Simulation summary

When interstitial Zn in Ge4Se3S (space group P-1) (an ordered alloy) is calculated with HSE06 hybrid DFT, the distance from the Zn atom to its nearest neighbour, Se (charge +2) is 2.41 Å and the distance from the Zn atom to its nearest neighbour, S (charge 0) is 2.30 Å.